Simulation summary

At the transition-state theory on r2SCAN+rVV10 (no better than guessing on published processes) level, the initial uptake of MoO2Cl2 after the inhibitor pivalic acid (100 Pa; a layer with a one-molecule gap in each cell wherever it stays) on bare Mo(110) versus amorphous Si3N4 with 4.3 NH2 and 4.3 NH per nm² (precursor at 10 Pa) (remark: this method missed its lab check on sticking probabilities; first steps on ideal surfaces, not a film's selectivity; one patch of a glass that a learned potential made; the slab has a lower form; this approach missed its lab check on selectivity) shows a log10[uptake rate on Mo(110) / uptake rate on Si3N4] at 250 °C of 9.4.